crystal; space group; theory; calculated E_g [eV]; experimental value
β-cristobalite SiO2; I-42d; HSE06@PBE; 7.63; SiO2 (quartz, P3121): band gap 9.3 eV (single crystal, 298 K, indirect)
Cd2 Hg1 Se1 Te2; I4̄m2; B3LYP; 1.04; -